{"compound": "fcc Al(111) under a thin melt-quenched SiOCH layer", "system": "layer of 52 atoms per nm², mean of 2 samples, 111 Å² surface cell", "method": "r2SCAN", "remark": "not checked against measurements; a learned potential made the layer", "k∥-conserving fraction of electron reflection": 0.27, "electron interband reflection coefficient": 0.10}
{"compound": "reaction Al(CH3)3* → Al(CH3)2* + CH3* on Al-terminated θ-CuAl2(001) precovered with 1.6 dmap per nm²", "system": "1.83 nm² cell, dmap: 1-dimethylamino-2-propoxide", "method": "harmonic transition-state theory on r2SCAN+rVV10//rev-vdW-DF2", "remark": "the same calculation in rev-vdW-DF2 missed its lab check on clean surfaces' barriers; the layer rearranges into a higher form than its reference, and a lower one may exist; may be too fast, as any rise to the separated fragments isn't counted", "log10 of the forward rate coefficient in s⁻¹ at 200 °C": 11.2, "log10 of the forward rate coefficient in s⁻¹ at 300 °C": 11.5, "log10 of the forward rate coefficient in s⁻¹ at 400 °C": 11.7, "log10 of the reactive sticking coefficient at 300 °C, neglecting site blocking by the layer": 0.0}
{"compound": "a free-standing (011) film of 7 cation layers cut from polar orthorhombic (Pca21) Hf0.5Zr0.5O2", "system": "polar axis c, Hf and Zr in alternate planes, bare", "method": "r2SCAN+rVV10", "remark": "not checked against measurements; it may have no barrier to the lower form; only metastable", "effective coordination number (ECN) in cation layer 7, counting from the positively polarised face": 5.2}
{"compound": "a-InGaZnO4 obtained at a quenching rate of 3 K ps⁻¹", "system": "O atom (bonded to 1 In, 1 Ga and 2 Zn; 2.91 Å from the defect) at an O vacancy (charge 0; the missing O was bonded to 3 In and 1 Zn; nearest metals In at 1.4 Å, In at 2.0 Å, In at 2.7 Å, Zn at 2.7 Å and Ga at 3.1 Å)", "method": "r2SCAN", "remark": "not checked against measurements; a learned potential made the glass; it may ionize in a larger cell; with the core hole its sign may differ", "initial-state ΔBE(O 1s) vs. the O mean in the defect-free film [eV]": 0.70, "initial-state O 1s core-level shift (CLS) from the same atom's binding energy in the pristine structure [eV]": 0.26}
{"compound": "α-quartz SiO2", "space_group": "P3221", "system": "F on O's site next to interstitial F, charge 0, C1 symmetry, local vibrational mode: the 2nd highest of 2, in a phonon gap", "method": "r2SCAN", "remark": "its lab check passed, but had no case like this; may lie within the host's longitudinal optical band", "harmonic frequency [1/cm]": 899, "wavenumber ν̃ in the harmonic approximation (Si-30 replacing one Si-28 atom 1.59 Å away from the defect's F) [1/cm]": 888}
{"compound": "ScCu2", "space_group": "I4/mmm", "system": "r2SCAN structure", "method": "PBEsol", "ballistic-limit conductance per cross-sectional area, current crossing the (001) plane [×10¹⁵ S/m²]": 0.488, "ballistic-limit conductance per cross-sectional area, current crossing the (100) plane [×10¹⁵ S/m²]": 0.553, "ballistic-limit conductance per cross-sectional area, current crossing the (110) plane [×10¹⁵ S/m²]": 0.593, "ballistic-limit conductance per cross-sectional area, current crossing the (101) plane [×10¹⁵ S/m²]": 0.557, "ballistic-limit conductance per cross-sectional area, current crossing the (111) plane [×10¹⁵ S/m²]": 0.586}
{"compound": "NiSi", "space_group": "Pnma", "system": "He at a vacancy trap on the Ni sublattice, He coordinated by 6 Si and 4 Ni, vacancy formation energy included, He referenced to He gas and removed Ni to elemental Ni", "method": "r2SCAN", "remark": "not checked against measurements", "energy of solution ΔE_sol (ZPE not included) [eV]": 4.30, "heat of solution with zero-point correction [eV]": 4.41}
{"compound": "w-AlN", "system": "vanadium on the Al site, charge +2, atom: N with 1 V at 1.83 Å and 3 Al at 1.98 Å, 1.8 Å from the defect", "method": "HSE06 ΔSCF on r2SCAN geometries", "remark": "such values missed their lab check", "N 1s BE shift vs. pristine crystal [eV]": 1.95}
{"compound": "reaction Al(CH3CH(CH2)CH3)2(CH3CH(CH3)O)* → Al(CH3CH(CH2)CH3)2* + CH3CH(CH3)O* on Al-terminated γ-TiAl(110)", "method": "harmonic transition-state theory on r2SCAN+rVV10//rev-vdW-DF2", "remark": "the same calculation in rev-vdW-DF2 missed its lab check on barriers; the slab's lower magnetic state isn't used", "log10 of the forward rate coefficient in s⁻¹ at 200 °C": 4.1, "log10 of the forward rate coefficient in s⁻¹ at 300 °C": 5.7, "log10 of the forward rate coefficient in s⁻¹ at 400 °C": 6.8, "log₁₀(k_−1/s⁻¹), reverse step, per site with θ = 1 for each reacting adsorbate, T = 300 °C": 6.7, "log10 of the reaction probability per incident gas molecule at 300 °C": 0.0}
{"compound": "LaF3(0001)", "system": "ligand transfer F* + Si(CH3)4 → CH3* + SiF(CH3)3, which hands CH3 to a top La atom (originally bonded to 9 F), simulation cell with a 1.33 nm² cross-section parallel to the surface", "method": "r2SCAN+rVV10", "TS Bader partial charge on the reacting La atom [e]": 2.31, "TS Bader partial charge on the reacting F atom [e]": -0.90, "TS Bader partial charge on the reacting Si atom [e]": 2.98, "TS Bader partial charge on the reacting C atom [e]": -0.51}
{"compound": "amorphous multicomponent oxide with In, Ga and Zn cations in a mole ratio of 1:4:1", "system": "O atom (bonded to 1 In and 2 Ga; 2.94 Å from the defect) at an O vacancy (charge 0; the missing O was bonded to 1 In and 2 Ga; nearest metals Ga at 1.3 Å, Ga at 1.6 Å, In at 2.2 Å, In at 3.4 Å and Ga at 3.4 Å)", "method": "r2SCAN", "remark": "such values missed their lab check; a learned potential made the glass", "¹⁷O quadrupole coupling C_Q (eQV_zz/h) [MHz]": 4.34, "electric-field-gradient (EFG) asymmetry η": 0.17}
{"compound": "loss of one H atom from adsorbed NH3 to the Ru(0001) surface, leaving NH2* and H*, at a CH2CHCHCH2 precoverage of 2.0 per nm²", "system": "1.02 nm² of surface per periodic cell", "method": "harmonic transition-state theory on rev-vdW-DF2", "remark": "this method missed its lab check on clean surfaces' barriers", "log10 of the forward rate coefficient in s⁻¹ at 200 °C": 4.0, "log10 of the forward rate coefficient in s⁻¹ at 300 °C": 5.6, "log10 of the forward rate coefficient in s⁻¹ at 400 °C": 6.7, "log₁₀(k_−1/s⁻¹), reverse step, per site with θ = 1 for each reacting adsorbate, T = 300 °C": 1.8}
{"compound": "clean (110) facet of W", "system": "reaction MoCl5 → MoCl4* + Cl* at a full inhibitor layer of bis(dimethylamino)dimethylsilane (bound by SiMe2(NMe2)2 → SiC4H12N* + C2H6N*; 1.3 per nm²), supercell area 1.48 nm², p_gas = 10 Pa", "method": "transition-state theory on rev-vdW-DF2//r2SCAN+rVV10", "remark": "not checked against measurements; an unconfirmed saddle; the inhibitors move aside, over an unknown barrier; with estimated vibrations", "log10 of the back-reaction rate constant in s⁻¹ at 400 °C": 11.6, "log10 of the reactive sticking probability at 400 °C": 0.0}
{"compound": "gaseous 2-C5F8", "system": "name: octafluoro-2-pentyne", "method": "ωB97M-V//ωB97X-D3(BJ)", "cation relaxation energy (E_relaxed − E_neutral geometry) [eV]": -0.62}
{"compound": "O vacancy occupied by two H in amorphous In-Ga-Zn oxide with In:Ga:Zn = 4:2:3", "system": "6 sampled electron trap sites, EF at the CBM", "method": "HISS", "remark": "a learned potential made the glass; not checked against measurements", "proportion of sites with equilibrium charge state +2 [%]": 100}
{"compound": "a-Ta2O5 with an OH site density of 4.7 sites/nm²", "system": "inhibitor layer of aniline (bound by aniline + OH* → C6H6N* + H2O), cell footprint 1.27 nm²", "method": "optB88-vdW//r2SCAN+rVV10", "remark": "r2SCAN+rVV10 missed its lab check on layers' densities and losses; one patch of a glass that a learned potential made; the full layer is unfavourable at 200 °C and 100 Pa; the slab has a lower form", "reaction energy per added molecule from 3.1 to 3.9 per nm² [eV]": 0.18}
{"compound": "amorphous HfO2 with 6.7 OH per nm²", "system": "reaction O-H* + HfCp2Cl2 → O-Hf(C5H5)Cl2* + CpH (HfCp2Cl2 = dichlorobis(cyclopentadienyl)hafnium) at a full inhibitor layer of aniline (bound by aniline + OH* → C6H6N* + H2O; 4.2 per nm²), less one molecule per cell,, 1.19 nm² cell, gas at 10 Pa", "method": "transition-state theory on ωB97M-V//r2SCAN+rVV10", "remark": "not checked against measurements; from a constrained structure, not a true saddle; one patch of a glass that a learned potential made; other bonds change too; with estimated vibrations", "base-10 logarithm of the per-site net rate in s⁻¹ at 150 °C, assuming no competing reactions": -19.0, "base-10 logarithm of the per-site net rate in s⁻¹ at 250 °C, assuming no competing reactions": -15.8, "base-10 logarithm of the per-site net rate in s⁻¹ at 350 °C, assuming no competing reactions": -13.6}
{"compound": "TiSi", "space_group": "Pnma", "system": "free-standing 0.56 nm diameter [010] nanowire, 6 atoms per repeat, as Ti3Si3", "method": "RPBE on rescaled r2SCAN geometries", "max. site magnetic moment [μB]": 0.88, "minimum local magnetic moment (negative if antiparallel to the largest) [μB]": -0.06, "net total of the atom-resolved magnetic moments (6-atom cell) [μB]": 1.33}
{"compound": "beta-Si3N4", "space_group": "P63/m", "system": "Ge_Si center, charge -1, spin 1/2, about Cs symmetry, nucleus: Ge with 4 N at 1.88 to 1.92 Å, part of the defect and with the most spin", "method": "DD-PBE0 on HSE06 geometries", "remark": "this charge is never the stable one", "nuclear quadrupole coupling constant CQ of ⁷³Ge [MHz]": -24.4, "atomic spin population (Voronoi partitioning) [electrons]": 0.343}
{"compound": "c-Si", "system": "B_Si–Al_Si center, charge -1, spin 1/2, about C3v symmetry, nucleus: Si with 1 B at 2.04 Å and 3 Si at 2.39 to 2.40 Å, 2.04 Å from the atom with the most spin, mean of 3 alike", "method": "HSE06", "remark": "probably depends on the cell's size; rough, as it's sensitive to the k-mesh; the isotropic part lacks core polarization", "isotropic hyperfine interaction with the ²⁹Si nucleus [MHz]": 12.1, "b(²⁹Si) (A∥ = a + 2b) [MHz]": -1.69}
{"compound": "amorphous In-Ga-Zn oxide (In:Ga:Zn = 1:3:6)", "system": "O atom (bonded to 1 Ga and 2 Zn; 3.81 Å from the defect) at an O vacancy (charge 0; the missing O was bonded to 1 In, 1 Ga and 2 Zn; nearest metals Ga at 1.7 Å, Zn at 1.7 Å, Zn at 1.9 Å, In at 2.8 Å and Ga at 3.5 Å)", "method": "LAK on r2SCAN geometries", "remark": "such values missed their lab check; a learned potential made the glass", "¹⁷O quadrupole coupling C_Q (eQV_zz/h) [MHz]": 5.15}
{"compound": "TiSnSb", "space_group": "Fddd", "system": "structure optimized with r2SCAN, axes chosen so that c > b > a", "method": "HSE06", "ballistic-limit conductance per cross-sectional area, current crossing the (001) plane [×10¹⁵ S/m²]": 0.276, "ballistic-limit conductance per cross-sectional area, current crossing the (100) plane [×10¹⁵ S/m²]": 0.356, "ballistic-limit conductance per cross-sectional area, current crossing the (010) plane [×10¹⁵ S/m²]": 0.375, "ballistic-limit conductance per cross-sectional area, current crossing the (110) plane [×10¹⁵ S/m²]": 0.367, "ballistic-limit conductance per cross-sectional area, current crossing the (101) plane [×10¹⁵ S/m²]": 0.353, "ballistic-limit conductance per cross-sectional area, current crossing the (011) plane [×10¹⁵ S/m²]": 0.361}
{"compound": "beta-SiC", "system": "Na_Si center", "method": "HSE06", "dNN(Na–C) at q = 0 [Å]": 2.20, "off-center displacement of Na (charge state 0) [Å]": 0.01, "dNN(Na–C) at q = -1 [Å]": 2.18, "off-center displacement of Na (charge state -1) [Å]": 0.08, "dNN(Na–C) at q = -2 [Å]": 2.18, "off-center displacement of Na (charge state -2) [Å]": 0.07}
{"compound": "isolated system of one neutral helium atom and one neutral tellurium atom", "system": "lowest state identified, atoms colliding head-on, vs. initial relative kinetic energy", "method": "scalar-relativistic r2SCAN", "remark": "not checked against measurements", "apsis of the collision at 1 eV [Å]": 2.058, "apsis of the collision at 3 eV [Å]": 1.516, "apsis of the collision at 10 eV [Å]": 1.182, "apsis of the collision at 30 eV [Å]": 0.939, "apsis of the collision at 100 eV [Å]": 0.685, "apsis of the collision at 300 eV [Å]": 0.4654}
{"compound": "TaN", "space_group": "P-6m2", "system": "Cu migration by the vacancy mechanism, on Ta's site, paired with a vacancy of Ta", "method": "r2SCAN", "remark": "not checked against measurements; activation energies built on it missed their lab check", "in-plane migration barrier, (001) plane [eV]": 2.97, "upper bound on the barrier to 3D long-range migration, Em [eV]": 4.55, "highest transition-state energy among the impurity hops, referenced to the ground-state impurity–vacancy complex [eV]": 1.05}
{"compound": "HCOOH* + I* -> HCOO* + HI* on Mo (321)", "method": "r2SCAN+rVV10//rev-vdW-DF2", "remark": "the same calculation in rev-vdW-DF2 missed its lab check", "activation barrier from reactants adsorbed at infinite separation [eV]": 1.45}
{"compound": "atomic F adsorbed on bare Ge(100), with buckled dimers (p(2×2))", "system": "coverage 0.78 per nm²", "method": "HSE06-D3//r2SCAN+rVV10", "remark": "the same calculation in r2SCAN+rVV10 missed its lab check", "adsorbate binding energy Eb (more negative = stronger binding) [eV]": -4.30, "adsorption energy relative to ½ F2 [eV]": -3.52}
{"compound": "ZrBe5", "space_group": "P6/mmm", "system": "structure optimized with r2SCAN", "method": "r2SCAN + Boltzmann transport with a constant mean free path", "remark": "this method missed its lab check", "295 K ordinary Hall coeff. (low field, B along a, − for electrons, + for holes) [×10⁻¹⁰ m³/C]": 6.78, "295 K low-field ordinary Hall coefficient (B along c, electrons negative, holes positive) [×10⁻¹⁰ m³/C]": 8.31, "ordinary RH at 295 K (low-field limit, directional average, negative if electron-like) [×10⁻¹⁰ m³/C]": 7.29}
{"compound": "amorphous In-Ga-Zn oxide (In:Ga:Zn = 1:2:1)", "system": "O atom (neighbours Ga at 1.83 Å (which has 4 O), In at 2.06 Å (5 O), Zn at 2.19 Å (5 O)), defect-free, quenched sample 2, 1 eV broadening, energy scale calibrated to ZnO's measured peak", "method": "LAK with a full core hole on r2SCAN geometries", "remark": "such values missed their lab check; a learned potential made the glass", "O K-edge absorption onset at a cross section of 0.25 Mb [eV]": 531.09, "center of gravity of the O K-edge absorption from 528 to 548 eV [eV]": 538.41, "position of the 1st of 4 absorption peaks at the O K edge [eV]": 533.3, "hν at the 2nd of 4 O K-edge absorption maxima [eV]": 536.2, "energy of the 3rd of 4 peaks in the O K-edge XAS spectrum [eV]": 538.6, "O K-edge XAS peak position (4th of 4 peaks) [eV]": 540.7}
{"compound": "gaseous Al(C9H22N3Si)(Me)2 (C9H22N3Si has SMILES [CH2-][Si](C)(C)C1N(C)CN(C)CN1C)", "system": "from the crystal with space group P21/c, 4 formula units per primitive cell", "method": "rev-vdW-DF2", "molecular dipole moment [D]": 4.11, "⟨Al–C⟩ [Å]": 1.994, "⟨Al–N⟩ [Å]": 2.089}
{"compound": "the gas-phase dissociative ionization e⁻ + InH2I → InHI + H⁺ + 2 e⁻", "method": "CCSD(T)//ωB97X-D3(BJ)", "remark": "not checked against measurements", "thermochemical reaction threshold ΔE(0 K) [eV]": 16.49}
{"compound": "unimolecular decomposition of InCl2(NSi2H6)(g) to InCl(NSi2H6)(g) and Cl(g)", "method": "PBE0-D3(BJ)//ωB97X-D3(BJ)", "remark": "not checked against measurements", "BDE at 0 K [eV]": 3.73}